Simulation summary

formula & space group & system & method & result \\
\hline
La$_{6}$BiSe$_{7}$ & #146 & (01$\bar{1}$2) surface & DFT-r2SCAN & surface energy σ 0.64 J m-2 \\
Ca$_{2}$CdBi$_{2}$ & #6 & - & DFT-r2SCAN & volumetric mass density 6.49 g/cm³; energy relative to competing phases 17 meV/atom; cohesion energy 2.76 eV per atom \\
Cs$_{4}$ZnGa$_{2}$SnTe$_{8}$ & #9 & - & DFT-r2SCAN & bulk modulus K 18 GPa \\
Mg3Al2N4 & P-3m1 & - & G0W0 from r²SCAN & theoretical minimum direct band gap (G0W0+SOC) 3.61 eV; theoretical difference between the direct and fundamental band gaps (G0W0+SOC) 0.00 eV \\
NiCu$_{11}$Al$_{8}$ & #166 & - & DFT-r2SCAN & bulk modulus K 145 GPa \\
trifluorosulfonium tetrafluoroborate & #23 & element: S & BSE on r²SCAN & E$_{CBM}$ − E$_{peak}$ for the first S K-edge XANES peak (BSE) 8.2 eV; linear dichroism in S K-edge XAS 0.99 Mb \\
antiperovskite rubidium auride oxide & - & - & DFT-HSE06 & theoretical electronic band gap 1.03 eV \\
CdBrCl & #160 & temperature: 300 & Boltzmann equation in r²SCAN+rVV10 & directionally averaged lattice thermal conductivity κ$_{L}$ at 300 K from the r2SCAN phonon BTE 2.08 W m-1 K-1; lattice thermal conductivity along the least conductive direction at 300 K (dispersion-corrected r2SCAN) 0.81 W m-1 K-1; lattice thermal conductivity anisotropy ratio κ$_{max}$/κ$_{min}$ at 300 K (BTE, r2SCAN) 3.35; mean fractional phonon linewidth ⟨Γ/ω⟩ at T = 300 K from vdW-corrected r²SCAN 5.0 %; coherence fraction κ$_{C}$/(κ$_{P}$ + κ$_{C}$) at 300 K from r2SCAN BTE calculations 3.94 % \\